Calculated properties

monoclinic ZrO2 [P21/c], As-for-Zr substitution, charge -2, spin 1/2, about C1 symmetry, nucleus: Zr with 7 O at 2.06 to 2.28 Å, 3.16 Å from the atom with the most spin by HSE06 (remark: this charge is never the stable one; the isotropic part is numerically unsure by about 3 MHz; the isotropic part lacks core polarization) -> ⁹¹Zr principal hyperfine coupling constant of smallest magnitude 4.61 MHz, intermediate-magnitude principal value of the ⁹¹Zr hyperfine tensor 5.19 MHz, A(⁹¹Zr) principal value (largest in magnitude) 5.90 MHz